DFT results

Calculations on Cu3ScO3 in Pnna, no. 52 with DFT-r2SCAN yield a formation energy of -1.65 eV/atom. With DFT-r2SCAN, we obtain for CaIrO3F in P63/mmc, no. 194 a calculated band gap of 0.00 eV. With DFT-r2SCAN, we obtain for GaTa3N6 in P4/nmm, no. 129 a density of 7.47 g/cm³, an energy above competing phases of 215 meV/atom and a cohesive energy of 6.48 eV/atom. Calculations on TiP3N6 in P21, no. 4 with r²SCAN+rVV10 yield a volume of 10.4 Å³/atom. Calculations on Ni6Fe10O21 in P-3 with r²SCAN+U yield a density of 5.64 g/cm³ and an energy above competing phases of 54 meV/atom. Calculations on BiCrO3 in Pnma with r²SCAN+U yield a bulk modulus of 191 GPa. Calculations on Zr2Bi in I4/mmm, no. 139 with DFT-r2SCAN yield a volume of 23.9 Å³/atom. Calculations on InTiO in C2, no. 5 with DFT-r2SCAN yield a net magnetic moment of 0.00 μB/atom.